First-principles data

| compound | case | functional | remark | difference in gas-referenced transition-state energy between the covered and clean surfaces (covered − clean) [eV] |
|---|---|---|---|---|
| CH₃CH(CH₃)OH* → CH₃C(CH₃)OH* + H* on Rh(111) precovered with 3.0 CH₂CHCH₂/nm² | lateral cell area: 1.01 nm² | r²SCAN+rVV10//rev-vdW-DF2 | the same calculation in rev-vdW-DF2 missed its lab check on clean surfaces' barriers; the slab's lower magnetic state isn't used; it binds differently on the clean surface | 0.43 |
| elementary step CH₃CH₂OH* ⟶ CH₂CH₂OH* + H* on a Ru(0001) surface precovered with 1,5-cyclooctadiene at 1.3 nm⁻² | 1.59 nm² cell, cod: 1,5-cyclooctadiene | optB88-vdW//rev-vdW-DF2 | the same calculation in rev-vdW-DF2 missed its lab check on clean surfaces' barriers; it binds differently on the clean surface; the clean surface's cell may differ in width | 0.25 |